Simulation summary

Q: What does DFT-HSE06 give for a Ga atom occupying a Mg lattice site (Ga_Mg) in NaCl-type magnesium selenide (1 in 16) (remark: doubtful: it includes the strain energy of another functional's geometry)?
A: The substitution energy is 2.69 eV.